DFT results

At the DFT-r2SCAN level, Ti₂WNbO₈ [Immm, orthorhombic] shows a longest Ti bond length in the first coordination shell of 1.990 Å. At the rev-vdW-DF2 level, WMoP2I2 [Pmc21] (-4.5% biaxial strain in the (010) plane) shows an average DOS within approximately ±0.4 eV of the Fermi level of 0.543 states/eV per atom, an E_strained − E_unstrained of 47.64 meV per atom and a ⟨σ_∥⟩ (tension positive) of -8.159 GPa. According to DFT-PBEsol, AlGa₅P₃As₃ [Cm, monoclinic] ([100] axis strained uniaxially by +1%) has an a of 17.25 Å, a b lattice parameter of 3.917 Å, a c of 7.840 Å, a ρ_calc of 4.467 g/cc, a mean nearest-neighbor separation of 2.385 Å and a minimum first-shell coordination distance d_min of Ga of 2.362 Å. According to DFT-PBEsol, Ga₂InBiO₆ [R3, rhombohedral] (under +3.6% shear between [1-100] and [0001]) has an E_strained − E_unstrained of 2.637 meV per atom and a shear stress of 1.912 GPa. According to DFT (LDA), CuAgO₄ [Imma, orthorhombic] (uniaxial [010] strain of +2%, laterally clamped) has a magnetic moment of 0.01 μB/atom. At the DFT-r2SCAN level, RuWO₄ [Pmmm, orthorhombic] (remark: doubtful: it includes the strain energy of another functional's geometry) shows a ΔE_f of -1.63 eV/atom. According to PET-MAD-S 1.6 (machine-learned potential), B2 ZnY [Pm-3m, cubic] (remark: without LO-TO splitting) has a highest-frequency Γ mode without LO–TO splitting of 142 cm-1. According to DFT-PBEsol, Mn2SeTe [C222] (+1% uniaxial strain along [001]) has a max. atomic spin moment m_s of 3.865 μB, an E_strained − E_unstrained of 0.157 meV per atom and a σ (uniaxial, tension positive) of 0.196 GPa. At the TPSS level, ordered Ta₀.₅Nb₀.₅N [P-6m2, hexagonal] ([11-20] axis strained uniaxially by +1.5%) shows an average DOS within approximately ±0.2 eV of the Fermi level of 0.066 states/eV per atom. According to DFT (LDA), Ba2ZrTiO6 [Fm-3m] has a mean atomic volume of 13.3 Å^3/atom. At the DFT-PBEsol level, GaScB₂N₄ [Amm2, orthorhombic] (uniaxial [010] strain of +1%, laterally clamped) shows a calculated minimum vertical band gap of 1.887 eV. At the HSE06@PBE level, wurtzite-derived ZnSiN₂ (uniaxial [010] strain of +3%, laterally clamped) shows a calculated band gap of 4.31 eV. According to DFT-PBE, SnCd₄SiO₈ [I-4, tetragonal] has a mean atomic volume of 15.1 Å^3/atom. According to DFT-r2SCAN, HfO2 [P42/nmc] (+3% uniaxial strain along [100]) has an E_strained − E_unstrained of 7.086 meV per atom and a σ (uniaxial, tension positive) of 6.776 GPa. According to DFT-PBEsol, an atomically thin sheet of Bi₃SbSe₆ has an IP of 5.77 eV. At the SevenNet-l3i5 (machine-learned potential) level, Li₂HOI [Pnma, orthorhombic] (remark: without LO-TO splitting) shows a highest-frequency Γ mode without LO–TO splitting of 3547 cm-1.